r2SCAN run on Ba2Sb2Se5 [P21, #4] finished: non-SOC r2SCAN band gap = 1.25 eV